We ran DFT (r2SCAN) on SrMgPdAg (R3m) and found that its ε″ (interband, 0.5 eV) is 55, its ε″ (interband, 0.75 eV) is 64, its ε″ (interband, 1 eV) is 28, its ε″ (interband, 1.25 eV) is 13, its ε″ (interband, 1.5 eV) is 7.6 and its ε″ (interband, 2 eV) is 4.9.

We ran DFT (r2SCAN) on PtHoGe2 (Immm, no. 71) and found that its absorption cross section per unit volume of a small sphere in water from 400 to 700 nm is 12 μm²/μm³ and its absorption cross section per unit volume of a small sphere in water from 700 to 1350 nm is 6.0 μm²/μm³.

We ran r2SCAN with spin–orbit coupling on NbSb3(PO4)6 (R3) and found that its valence-band spin splitting is 0.00 meV and its SOC-induced conduction-band spin splitting is 0.00 meV.

We ran r2SCAN+rVV10 shifted to the HSE06 gap on C7H11N3O2S (P-1) and found that its threshold energy for direct absorption of 1 per micrometer is 4.33 eV, its calculated onset–gap separation (E_onset − E_gap) is 0.02 eV, its threshold energy for direct absorption of 10 per micrometer is 4.58 eV, its optical absorption coefficient for vertical transitions at a wavelength of 589 nm is 0.00 per μm and its η_max of an ideal 0.5 μm thick solar cell (direct transitions only) is 0.0 %.

When CaIn2As2O7 (R32) is calculated with r2SCAN with spin–orbit coupling, the valence-band spin splitting is 0.00 meV and the SOC-induced conduction-band spin splitting is 0.00 meV.

We ran DFT (r2SCAN) on Zn6IrRh5 (Cmmm, no. 65) and found that its ε″ (interband, 3 eV) is 12 and its ε″ (interband, 5 eV) is 4.4.

We ran DFT (r2SCAN) on Cs2TiTa6O18 (P-3m1) and found that its NN Ta–O separation is 1.85 Å, its NN Ti–O separation is 1.95 Å and its NN Cs–O separation is 3.31 Å.

We ran r2SCAN+rVV10 on TiLi2Cs2S4 (P4_2/mcm, no. 132) and found that its ratio of bulk to shear moduli (K/G) is 1.62, its vl is 3.69 km s⁻¹, its transverse sound velocity is 2.15 km s⁻¹, its Debye sound velocity vD is 2.38 km s⁻¹, its θD is 237 K and its lower limit of lattice thermal conductivity is 0.50 W/m·K.